Computed values

DFT-HSE06 predicts that C₂₂H₂₄CuN₄O₄(010) (P1̄) (outermost layer H (out of C₂H), subsurface CH₂, 2 C (out of C₂H) and H, from the bulk band edges) has an ionization potential of 6.11 eV.